## GeO2 doped to 10^15 cm⁻³ with gallium, grown at 1230 °C in 10^0 bar of hydrogen with the anion chemical potential a fraction 1 of the way from the anion-poor to the anion-rich limit, and subsequently annealed at 1230 °C
HSE (33% exact exchange) with charged-cell correction results
remark: hydrogen from H2 or its compound with the anion, whichever gives it the lower chemical potential
acceptor level: 0.682 eV

## Cu2O, doped with 10^15.1 cm⁻³ K, grown at 700 °C with anion share 0
VASP (PBEsol) results
acceptor level: 0.145 eV
log10 of the compensating charge per cm³: 14.77

## GaN:Mg ([Mg] = 10^17 cm⁻³, growth temperature 900 °C, anion share 1)
VASP (PBEsol with hybrid band edges) results
acceptor level: 0.529 eV

## Ge:Ga (N_Ga = 10^20.02 cm⁻³, T_growth = 650 °C)
HSE (25% exact exchange in Si, 33% in Ge) results
acceptor level: 0.00983 eV

## GaSb:Zn ([Zn] = 10^20.12 cm⁻³, growth temperature 695 °C, anion share 0.9)
HSE (33% exact exchange) with PBEsol spin-orbit shift results
acceptor level: 0.0106 eV

## WS2, doped with 10^19.6 cm⁻³ Nb, grown at 1050 °C with anion share 0.6
HSE06 with PBEsol spin-orbit shift results
acceptor level: 0.177 eV

## Ga2O3 doped to 10^16.7 cm⁻³ with magnesium, grown at 800 °C in 10^−2 bar of hydrogen with the anion chemical potential a fraction 1 of the way from the anion-poor to the anion-rich limit, and subsequently annealed at 700 °C
VASP (PBEsol with hybrid band edges) results
remark: hydrogen from H2 or its compound with the anion, whichever gives it the lower chemical potential
acceptor level: 1.14 eV

## ZnTe, doped with 10^17.65 cm⁻³ P, grown at 750 °C with anion share 0.6
HSE (33% exact exchange) with PBEsol spin-orbit shift results
acceptor level: 0.0447 eV

## BP doped to 10^18.1 cm⁻³ with beryllium, grown at 1100 °C in 10^−1 bar of hydrogen with the anion chemical potential a fraction 0.58 of the way from the anion-poor to the anion-rich limit, and subsequently annealed at 700 °C
HSE06 (33% exact exchange in cubic BN) with charge corrections results
acceptor level: 0.0820 eV

## C-doped cubic BN (10^17.1 cm⁻³ C) grown at 1000 °C with an anion share of 0.1
VASP (PBEsol with hybrid band edges) results
acceptor level: 1.24 eV

## SnS:Li ([Li] = 10^18.75 cm⁻³, growth temperature 400 °C, anion share 0.8)
HSE (33% exact exchange) with charged-cell correction results
acceptor level: 0.00139 eV

## Si:Ga (N_Ga = 10^18.4 cm⁻³, T_growth = 850 °C)
HSE (25% exact exchange in Si, 33% in Ge) results
acceptor level: 0.0513 eV

## lithium-doped CuGaSe2 with a dopant concentration of 10^18.5 cm⁻³, annealed at 350 °C after growth at 370 °C, an anion share of 1, a copper share of 0.76 and a hydrogen partial pressure of 10^−2 bar
HSE (33% exact exchange) results
acceptor level: 0.0408 eV

## WSe2 doped to 10^20.7 cm⁻³ with niobium, grown at 1100 °C in 10^−4 bar of hydrogen with the anion chemical potential a fraction 0.5 of the way from the anion-poor to the anion-rich limit, and subsequently annealed at 675 °C
HSE06 with PBEsol spin-orbit shift results
acceptor level: 0.139 eV

## magnesium-doped AlN with a dopant concentration of 10^19 cm⁻³, grown at 700 °C with anion share 1 and a hydrogen partial pressure of 10^0 bar
VASP (PBEsol) results
remark: hydrogen from H2 or its compound with the anion, whichever gives it the lower chemical potential
acceptor level: 0.253 eV

## GaP doped to 10^16.9 cm⁻³ with magnesium, grown at 720 °C in 10^−1 bar of hydrogen with the anion chemical potential a fraction 0.5 of the way from the anion-poor to the anion-rich limit, and subsequently annealed at 550 °C
HSE (33% exact exchange) defect calculations results
acceptor level: 0.0392 eV